Simulation summary

[DFT (r2SCAN)] Li2TiF6 (No. 162), on the lattice of Li2HfF6: nearest-neighbor distance averaged over all atoms = 1.934 Å, ⟨dNN⟩ (Ti site, 6-fold coordination) = 1.896 Å
[DFT (r2SCAN)] ordered Ba0.5Ca0.5Se (No. 194), on the lattice of BaCaS2: nearest-neighbor distance averaged over all atoms = 2.963 Å, ⟨dNN⟩ (Se site, 6-fold coordination) = 3.026 Å
[DFT (r2SCAN)] BaSr2CaSe4 (No. 65), +1.5% biaxial strain in the (010) plane, other dimensions held: nearest-neighbor distance averaged over all atoms = 3.100 Å, shortest Sr–neighbor distance in the first coordination shell = 3.146 Å, longest Sr bond length in the first coordination shell = 3.191 Å
[hybrid DFT (HSE06)] tetragonal BaO2, +4.5% shear strain between [001] and [110]: nearest-neighbor distance averaged over all atoms = 1.878 Å, shortest Ba–neighbor distance in the first coordination shell = 2.697 Å, longest Ba bond length in the first coordination shell = 2.795 Å
[DFT (r2SCAN)] CdHg2Zn2Se5 (No. 119), +2% biaxial strain in the (001) plane, other dimensions held: nearest-neighbor distance averaged over all atoms = 2.598 Å, shortest Hg–neighbor distance in the first coordination shell = 2.694 Å, longest Hg bond length in the first coordination shell = 2.696 Å
[DFT (r2SCAN)] ordered ScTe0.5S0.5 (No. 194), -3.6% biaxial strain in the (0001) plane, other dimensions held: nearest-neighbor distance averaged over all atoms = 2.618 Å, shortest Sc–neighbor distance in the first coordination shell = 2.528 Å, longest Sc bond length in the first coordination shell = 2.528 Å
[DFT (r2SCAN)] Sr2SiO4 (No. 139), on the lattice of Ca2SiO4: nearest-neighbor distance averaged over all atoms = 1.933 Å, ⟨dNN⟩ (Sr site, 9-fold coordination) = 2.482 Å
[hybrid DFT (HSE06)] Na2HgSiS3Se (Cm), on the lattice of Ag2HgSiS3Se: nearest-neighbor distance averaged over all atoms = 2.304 Å, ⟨dNN⟩ (Na site, 4-fold coordination) = 2.623 Å
[DFT (r2SCAN)] PbS2 (I4/mcm), on the lattice of PbSe2: nearest-neighbor distance averaged over all atoms = 2.480 Å, average S-site bond length (first coordination sphere) = 2.092 Å
[DFT (r2SCAN)] InNbO4 (No. 12), on the lattice of GaNbO4: nearest-neighbor distance averaged over all atoms = 1.881 Å, ⟨dNN⟩ (In site, 6-fold coordination) = 2.072 Å
[DFT (PBEsol)] MgLa3Y2 (No. 123), +1.5% uniaxial strain along [110], other dimensions held: nearest-neighbor distance averaged over all atoms = 3.484 Å, shortest Mg–neighbor distance in the first coordination shell = 3.405 Å, longest Mg bond length in the first coordination shell = 3.675 Å
[DFT (r2SCAN)] MoNb (No. 227), on the lattice of TaNb: nearest-neighbor distance averaged over all atoms = 2.861 Å, ⟨dNN⟩ (Mo site, 8-fold coordination) = 2.861 Å
[DFT (r2SCAN)] ordered Sn0.3Si0.7 (No. 119), on the lattice of Ge3Si7: nearest-neighbor distance averaged over all atoms = 2.357 Å, ⟨dNN⟩ (Sn site, 4-fold coordination) = 2.570 Å
[hybrid DFT (HSE06)] CdHgZn2Se4 (No. 111), +1.5% shear strain between [110] and [001]: nearest-neighbor distance averaged over all atoms = 2.525 Å, shortest Cd–neighbor distance in the first coordination shell = 2.640 Å, longest Cd bond length in the first coordination shell = 2.647 Å
[DFT (r2SCAN)] HfPd6Zn (P4/mmm), +1.5% biaxial strain in the (001) plane, other dimensions held: nearest-neighbor distance averaged over all atoms = 2.788 Å, shortest Hf–neighbor distance in the first coordination shell = 2.814 Å, longest Hf bond length in the first coordination shell = 2.831 Å
[DFT (r2SCAN)] RbIn2 (No. 74), on the lattice of CsIn2: nearest-neighbor distance averaged over all atoms = 3.330 Å, ⟨dNN⟩ (Rb site, 14-fold coordination) = 3.959 Å
[DFT (r2SCAN)] Nb3RuCN3 (Pm), on the lattice of Mo3RuCN3: nearest-neighbor distance averaged over all atoms = 2.108 Å, ⟨dNN⟩ (Nb site, 6-fold coordination) = 2.188 Å
[DFT (r2SCAN)] PtCu3 (No. 166), on the lattice of PtNi3: nearest-neighbor distance averaged over all atoms = 2.502 Å, ⟨dNN⟩ (Cu site, 12-fold coordination) = 2.568 Å
[hybrid DFT (HSE06)] Li2SiSSe2 (No. 44), on the lattice of Li2GeSSe2: nearest-neighbor distance averaged over all atoms = 2.329 Å, ⟨dNN⟩ (Si site, 4-fold coordination) = 2.266 Å
[DFT (r2SCAN)] ZrCoPtZn (F-43m), on the lattice of ZrCoNiZn: nearest-neighbor distance averaged over all atoms = 2.606 Å, ⟨dNN⟩ (Pt site, 8-fold coordination) = 2.606 Å
[HSE06+D3] beta-GaS (No. 194), +3.6% shear strain between [1-100] and [0001]: nearest-neighbor distance averaged over all atoms = 2.326 Å, shortest Ga–neighbor distance in the first coordination shell = 2.326 Å, longest Ga bond length in the first coordination shell = 2.455 Å
[DFT (r2SCAN)] Hf3ZrSn2 (P-4m2), -1.5% biaxial strain in the (001) plane, other dimensions held: nearest-neighbor distance averaged over all atoms = 2.890 Å, shortest Zr–neighbor distance in the first coordination shell = 2.887 Å, longest Zr bond length in the first coordination shell = 2.997 Å
[r2SCAN+D3(BJ)] 2H-WSe2 (P63/mmc), +3% uniaxial strain along [11-20], other dimensions held: nearest-neighbor distance averaged over all atoms = 2.528 Å, shortest Se–neighbor distance in the first coordination shell = 2.528 Å, longest Se bond length in the first coordination shell = 2.548 Å
[DFT (r2SCAN)] TiPtZn (No. 63), on the lattice of HfPtZn: nearest-neighbor distance averaged over all atoms = 2.669 Å, ⟨dNN⟩ (Ti site, 15-fold coordination) = 3.080 Å
[r2SCAN+D3(BJ)] 3R-TaSe2 (R3m), +4.5% shear strain between [1-100] and [11-20]: nearest-neighbor distance averaged over all atoms = 2.572 Å, shortest Se–neighbor distance in the first coordination shell = 2.571 Å, longest Se bond length in the first coordination shell = 2.610 Å
[DFT (r2SCAN)] Sr2HfPtO6 (No. 12), +3% biaxial strain in the (001) plane, other dimensions held: nearest-neighbor distance averaged over all atoms = 2.158 Å, shortest Pt–neighbor distance in the first coordination shell = 2.042 Å, longest Pt bond length in the first coordination shell = 2.046 Å
[DFT (r2SCAN)] MoNi6Zn (No. 123), on the lattice of MoPd6Zn: nearest-neighbor distance averaged over all atoms = 2.648 Å, ⟨dNN⟩ (Ni site, 12-fold coordination) = 2.751 Å
[DFT (r2SCAN)] LaAl (No. 194), on the lattice of SrAl: nearest-neighbor distance averaged over all atoms = 2.981 Å, ⟨dNN⟩ (La site, 6-fold coordination) = 3.363 Å
[DFT (PBEsol)] Ti2HfGa5 (I4mm), on the lattice of Sc2HfGa5: nearest-neighbor distance averaged over all atoms = 2.745 Å, ⟨dNN⟩ (Ti site, 14-fold coordination) = 3.046 Å
[DFT (r2SCAN)] Al4NP2Bi (No. 115), on the lattice of Al4NP2Sb: nearest-neighbor distance averaged over all atoms = 2.263 Å, ⟨dNN⟩ (Bi site, 4-fold coordination) = 2.614 Å
[DFT (PBEsol)] InGaBi2 (Pmm2), on the lattice of InGaSb2: nearest-neighbor distance averaged over all atoms = 3.005 Å, ⟨dNN⟩ (Bi site, 6-fold coordination) = 3.048 Å
[DFT (r2SCAN)] Al6As5Sb (No. 25), on the lattice of Ga6As5Sb: nearest-neighbor distance averaged over all atoms = 2.468 Å, ⟨dNN⟩ (Al site, 4-fold coordination) = 2.489 Å